Simulation summary

At the r2SCAN level, a Ta dopant on a Ti site (TaTi) (site 2 of 3) in PdTi5 (Cmmm) (on 1 of 20 sublattice sites) shows a substitution energy of 0.2 eV.
At the HSE06 level, a Se dopant on an O site (SeO) (site 1 of 3) in strontium orthostannate (P42/ncm) (on 1 of 16 sublattice sites) shows a substitution energy of 4.8 eV.
According to N12, a Ge dopant on a Ga site (GeGa) in Ga2Ru2Sc (P4/mbm) (on 1 of 12 sublattice sites) (remark: doubtful: it includes the strain energy of another functional's geometry) has a substitution energy of -0.1 eV.
According to r2SCAN, Li substituting for Zn (8-fold site) in Pd4Zn2SnGe (P4/mmm) (1 in 8) has a substitution energy of -0.8 eV.
At the r²SCAN+SOC level, a Pb dopant on a B site (PbB) (site 2 of 5) in magnesium heptaboride (C2/m) (on 1 of 56 sublattice sites) shows a substitution energy of 7.1 eV.
According to r²SCAN+SOC, a Ge dopant on a Ga site (GeGa) (next to 2 Ca, 8 Ga and 2 Ir) in CaGa4Ir (Pmma) (on 1 of 16 sublattice sites) (remark: doubtful: it includes the strain energy of another functional's geometry) has a substitution energy of 0.3 eV.
At the PBEsol level, an Y dopant on a Zr site (YZr) in Cu2HfSn4Zr (P4mm) (on 1 of 4 sublattice sites) shows a substitution energy of -0.5 eV.
At the HSE06 level, a Fe dopant on a Ti site (FeTi) (site 2 of 2) in HfO8SiTi2 (Cmm2) (on 1 of 4 sublattice sites) shows a substitution energy of 6.2 eV.
According to WC, C substituting for N (next to 6 Sc) in Sc6AlN7 (R-3) (1 in 14) (remark: doubtful: it includes the strain energy of another functional's geometry) has a substitution energy of 4.1 eV.
At the rev-vdW-DF2 level, substitutional Ru (RuSi) in BC8 silicon (on 1 of 64 sublattice sites) (remark: doubtful: it includes the strain energy of another functional's geometry) shows a substitution energy of 0.4 eV.
According to PET-MAD-S 1.6 (machine-learned potential), Ag substituting for Au (5-fold site) in Sr2Au3Zn4Al (C222) (1 in 9) (remark: doubtful: the cells may differ in a second way, such as a distortion that only some of them made, so their differences needn't come from the stated change) has a substitution energy of 0.9 eV.
According to r²SCAN+rVV10, a Pb dopant on a Si site (PbSi) in wadsleyite (magnesium orthosilicate) (on 1 of 8 sublattice sites) (remark: doubtful: the cell isn't fully relaxed) has a substitution energy of 7.2 eV.
At the r2SCAN level, a P dopant on an O site (PO) (site 2 of 3) in Ba6FO5 (C2/m) (on 1 of 15 sublattice sites) shows a substitution energy of 3.6 eV.
At the HSE06 level, a Zn dopant on a Ga site (ZnGa) (next to 1 In, 1 S and 2 Se) in a sheet of Ga3InSSe3 (on 1 of 12 sublattice sites) shows a substitution energy of 0.7 eV.
According to HSE06, a Sn dopant on a Mg site (SnMg) in MgRhZnZr (F-43m) (on 1 of 8 sublattice sites) (remark: doubtful: it includes the strain energy of another functional's geometry) has a substitution energy of -0.6 eV.
According to HSE06, Sr substituting for Rb in RbGaCr2O8 (C2/m) (1 in 4) (remark: doubtful: it includes the strain energy of another functional's geometry) has a substitution energy of -2.1 eV.